{"compound": "V2CrFe", "space_group": "Fm-3m, cubic", "system": "partner: Zn(0001)", "method": "r2SCAN+rVV10", "work of adhesion to Zn(0001) (r2SCAN+rVV10) [J m-2]": 3.35}
{"compound": "WC-type vanadium mononitride", "system": "partner: Zn(0001), face: (1 0 1)", "method": "r2SCAN+rVV10", "work of adhesion to Zn(0001) (r2SCAN+rVV10) [J m-2]": 2.56}
{"compound": "Zr6Re6AlSi5", "space_group": "P-62c, hexagonal", "method": "r2SCAN+rVV10", "work of adhesion to Zn(0001) (r2SCAN+rVV10) [J m-2]": 3.60, "wetting ratio W_ad/2γ with Zn(0001) (r²SCAN+rVV10)": 3.03}
{"compound": "Hf6AgAu", "space_group": "P4/mmm, tetragonal", "system": "partner: Zn(0001), face: (1 1 0)", "method": "r2SCAN+rVV10", "work of adhesion to Zn(0001) (r2SCAN+rVV10) [J m-2]": 2.70, "wetting ratio W_ad/2γ with Zn(0001) (r²SCAN+rVV10)": 2.27, "interface energy with Zn(0001) (r2SCAN+rVV10) [J m-2]": -0.02}